Simulation summary

Calculations on rhombohedral CsGdO2 [R-3m, #166] with r²SCAN yield a theoretical density of 6.99 g/cm^3, an energy relative to the most stable decomposition products of -45 meV per atom and a cohesive energy of 5.40 eV per atom.
With HSE, we obtain for hexagonal InAs4O6I [P6/mmm, #191] a calculated smallest direct gap of 4.15 eV.
Calculations on rhombohedral Ca2H2S3 [R-3m, #166] with r²SCAN yield a V/N of 20.3 A^3/atom.
With r²SCAN+D4, we obtain for tetragonal thorium nitride iodide [P4/nmm, #129] a calculated minimum vertical gap of the isolated monolayer minus its band gap of 0.08 eV, a monolayer ionization potential of 6.19 eV, a vacuum level offset ΔE_vac between the two sides of an isolated layer of 0.00 eV, a calculated bulk-to-monolayer band-gap widening of 0.05 eV and a net magnetic moment per unit area of a freestanding monolayer of 0 μB per nm².